formula & space group & system & theory & result \\
\hline
MgSiN2 & P3m1 & - & PET-OMat-S+D3(BJ) (machine-learned potential) & largest normal-mode wavenumber at the simulation cell's Brillouin-zone center 1033 cm⁻¹ \\
CuAu-ordered GaAlAs2 & P-4m2 & - & GFN1-xTB (tight binding) & largest normal-mode wavenumber at the simulation cell's Brillouin-zone center 329.2 cm⁻¹; energy of mixing ΔE_mix (reference states: GaAs and AlAs, both in space group F-43m) -30.03 meV atom⁻¹ \\
zinc-blende GaP & F-43m & - & GFN1-xTB (tight binding) & largest normal-mode wavenumber at the simulation cell's Brillouin-zone center 314.6 cm⁻¹ \\
Al2SeS & - & 2D slab & PBEsol & largest normal-mode wavenumber at the simulation cell's Brillouin-zone center 486.8 cm⁻¹ \\
Zr2HfGeO8 & P2/m & - & PBEsol & largest normal-mode wavenumber at the simulation cell's Brillouin-zone center 783.9 cm⁻¹ \\
Ga2SeS & - & sheet & PBEsol & largest normal-mode wavenumber at the simulation cell's Brillouin-zone center 345.7 cm⁻¹ \\
Ag2As2S3TeSe2 & Cm & - & PET-OMat-S (machine-learned potential) & largest normal-mode wavenumber at the simulation cell's Brillouin-zone center 381.2 cm⁻¹ \\
Al2InYO6 & R32 & - & SevenNet-l3i5 (machine-learned potential) & largest normal-mode wavenumber at the simulation cell's Brillouin-zone center 729.0 cm⁻¹ \\